Simulation summary

Within r2SCAN, IrZrLa [P4/nmm, #129] is found to have an iridium electric field gradient (V$_{zz}$) of 20.3 ×10²¹ V/m², an asymmetry parameter of the electric field gradient at Ir of 0.00, an abs(C$_{Q}$) for Ir of 400 MHz and an Ir NQR frequency ν$_{NQR}$ (highest line) of 200 MHz. Within r2SCAN + SOC, Ca3VCl8 [R-3m] is found to have an orbital magnetic moment of vanadium with spins along [−0.13 0.13 1] of -0.025 μ_B. Within HSE06, an As-on-In antisite defect in ordered In$_{0.75}$Al$_{0.25}$As [P$\bar{4}$3m, #215] is found to have a ZPL position for electron capture by a center of charge +2 of 0.56 eV, a lattice relaxation energy for electron capture by the +2 charge state of 0.18 eV, an avg. phonon energy (e⁻ capture at q = +2) of 26 meV, a peak emission energy E$_{em}$ for electron capture at charge +2 (if radiative) of 0.38 eV and an emission bandwidth at 300 K for electron capture by a center of charge +2 of 0.24 eV. Se-As-Sb glass (13 at.% As and 10 at.% Sb, balance Se) was studied in a learned potential (remark: the network and its density may be an artifact of the potential), where its average coordination number Z equals 2.250.